First-principles data

Q: What does r2SCAN give for the recoil ejection of SiF from the surface of Si(100)-(2×1), with one OH and one H on each dimer, and every OH on the same side of the row, then modified (OH replaced by F: 0.8 per nm²) (kick along the outward normal to the group SiF as a whole, which has 3 Si-Si bonds to the surface and whose Si lies 2.11 Å below the highest atom, 1.18 nm² cell at 0 K)?
A: The mean length of its Si-Si bonds to the surface (before the kick) is 2.37 Å, the Si-F bond length within the group (before the kick) is 1.63 Å and the total Bader charge of the group (before the kick) is -0.06 e.